Ba3Sr4O7 (Immm, #71), holes by HSE06 + SOC → 900 K Seebeck coefficient when doped to 1e+18 carriers per cubic centimeter 813 μV K⁻¹, 900 K Seebeck coefficient when doped to 1e+19 carriers per cubic centimeter 615 μV K⁻¹, 900 K Seebeck coefficient when doped to 1e+20 carriers per cubic centimeter 418 μV K⁻¹, 900 K Seebeck coefficient when doped to 1e+21 carriers per cubic centimeter 229 μV K⁻¹
Rb2UO2Cl4·2H2O (P-1), holes by r2SCAN + SOC (remark: The holes are so heavy that they may hop rather than move in bands, which the calculation assumes) → 900 K Seebeck coefficient when doped to 1e+18 carriers per cubic centimeter 760 μV K⁻¹, 900 K Seebeck coefficient when doped to 1e+19 carriers per cubic centimeter 561 μV K⁻¹, 900 K Seebeck coefficient when doped to 1e+20 carriers per cubic centimeter 362 μV K⁻¹, 900 K Seebeck coefficient when doped to 1e+21 carriers per cubic centimeter 160 μV K⁻¹
SmOCl (P4/nmm), holes by r2SCAN + SOC → 900 K Seebeck coefficient when doped to 1e+18 carriers per cubic centimeter 866 μV K⁻¹, 900 K Seebeck coefficient when doped to 1e+19 carriers per cubic centimeter 667 μV K⁻¹, 900 K Seebeck coefficient when doped to 1e+20 carriers per cubic centimeter 469 μV K⁻¹, 900 K Seebeck coefficient when doped to 1e+21 carriers per cubic centimeter 274 μV K⁻¹
Zn2NF (zinc nitride fluoride) (Pna21, #33), holes by HSE06 + SOC → 900 K Seebeck coefficient when doped to 1e+18 carriers per cubic centimeter 817 μV K⁻¹, 900 K Seebeck coefficient when doped to 1e+19 carriers per cubic centimeter 618 μV K⁻¹, 900 K Seebeck coefficient when doped to 1e+20 carriers per cubic centimeter 420 μV K⁻¹, 900 K Seebeck coefficient when doped to 1e+21 carriers per cubic centimeter 221 μV K⁻¹